- Li2In2GeSe6 in Cc, monoclinic, gap: G0W0, wavelength: 589, thickness: 500: r2SCAN+rVV10 with independent particles and G0W0's gap, where absorption reaches 1 per μm (remark: 0.54 eV above the gap) photon energy at which absorption reaches 1 per μm 3.26 eV
- CsPbBiF6 in P-1, triclinic, gap: HSE06, wavelength: 589, thickness: 500: r2SCAN with independent particles and HSE06's gap, where absorption reaches 1 per μm (remark: by direct transitions alone, 0.18 eV above the indirect gap) photon energy at which absorption reaches 1 per μm 5.95 eV